DFT results

With r2SCAN+rVV10, we obtain for the neutral $\mathrm{v_{Zn}}$ defect (next to 3 Au, 4 Cu, 1 Ni and 6 Zn) in NiAuCu$_2$Zn$_4$ (space group No. 166) (32-atom cell) an average DOS within approximately ±0.4 eV of the Fermi level of 0.306 states/eV per atom.

Calculations on Zr$_2$Cu$_2$Ga$_3$ (space group No. 11) with r2SCAN+D3(BJ)-ATM yield an average DOS within approximately ±0.4 eV of the Fermi level of 0.339 states/eV per atom.

Calculations on the neutral $\mathrm{O_{i}}$ defect in Ta$_{11}$Ru (space group No. 12) (24-atom cell) with r2SCAN yield an average DOS within approximately ±0.4 eV of the Fermi level of 0.828 states/eV per atom.

With r2SCAN+rVV10, we obtain for the $\mathrm{Al_{Ni}}$ defect (site 1 of 2) in La$_4$Ni$_3$O$_8$ (space group No. 69) (1 in 6) an average DOS within approximately ±0.4 eV of the Fermi level of 0.087 states/eV per atom, an electron spin polarization in an energy window around E$_F$ of 36.05 %, a net spin magnetisation per cell of 4.707 μ_B and a largest local spin magnetic moment μ$_{spin}$ of 1.013 μ_B.

Calculations on the neutral $\mathrm{U_{Sb}}$ defect in NaCl-type USb (32-atom cell) with r2SCAN+SOC (remark: doubtful) yield an average DOS within approximately ±0.4 eV of the Fermi level of 1.308 states/eV per atom, a net spin magnetisation per cell of 33.72 μ_B, a largest local spin magnetic moment μ$_{spin}$ of 2.421 μ_B and a maximum absolute site-resolved orbital moment m$_{orb}$ of 1.594 μ_B.

With PBEsol, we obtain for CaAuAl (space group No. 62) an average DOS within approximately ±0.4 eV of the Fermi level of 0.450 states/eV per atom.

With PBEsol, we obtain for the $\mathrm{Ga_{Pt}}$ defect (next to 5 S and 1 Se) in ordered PtS$_{0.75}$Se$_{0.75}$Te$_{0.5}$ (space group No. 1) (1 in 8) an average DOS within approximately ±0.4 eV of the Fermi level of 0.270 states/eV per atom.

Calculations on the $\mathrm{Ni_{Co}}$ defect in Mg$_4$Co (space group No. 15) (1 in 6) with PBEsol yield an average DOS within approximately ±0.4 eV of the Fermi level of 0.554 states/eV per atom, an electron spin polarization in an energy window around E$_F$ of -29.01 %, a net spin magnetisation per cell of 4.299 μ_B and a largest local spin magnetic moment μ$_{spin}$ of 1.071 μ_B.